DFT results

* Si, P_{Si}-Sb_{Si} pair: HSE06 (remark: shallow levels aren't counted) highest stable q 2 e, lowest charge at which the defect is stable 0 e
* CuP10 (P-1), Va_{P} defect, site 2i at 0.17 0.13 0.01, in the growth that favours it most: r2SCAN+rVV10 with HSE06 band edges energy of defect formation with the Fermi level at the gap centre 1.71 eV
* VAgP2Se6 (001) surface (P1), terminated by Se over 2 Se, from the bulk band edges: HSE06 conduction band minimum below the vacuum level 4.45 eV
* WSc6O12 (10-11) surface (R-3), terminated by 2 O over Sc: r2SCAN shift of the outer O atoms toward the vacuum, relative to the slab midplane -0.06 angstrom
* MnAlSi (I4mm), (001) surface, ending in Al over Mn and, on the other side, ending in Si over Mn: r2SCAN average surface energy 2.21 J/m2, directionally averaged mean tensile surface stress f 2.8 N/m
* HgCu2SiTe2S2 (C2), Va_{Cu} defect, in the growth that favours it most: r2SCAN with HSE06 band edges energy of defect formation with the Fermi level at the gap centre 0.19 eV
* BeCd3Se4 (100) surface (P-43m), terminated by a half-occupied layer of Cd over 2 Se, from the bulk band edges: r2SCAN+rVV10 conduction band minimum below the vacuum level 4.02 eV
* CdSO4·H2O (P2_1/c), self-trapped hole: r2SCAN self-trapping energy 0.85 eV, level position above the VBM 2.45 eV, lattice deformation energy 1.60 eV